Simulation summary

ordered Sn0.5Si0.5O2 (Cmmm)
functional: HSE
computed band gap Eg: 3.7 eV

YbGePCl (R3m)
functional: rev-vdW-DF2
remark: 4f levels left out
computed band gap Eg: 1.1 eV

delafossite copper aluminum dioxide (R-3m)
functional: GW (G₀W₀@PBE)
computed band gap Eg: 3.2 eV

cubic lead(II) titanate (Pm-3m), relaxed from Pmmm
functional: r2SCAN0
computed band gap Eg: 3.8 eV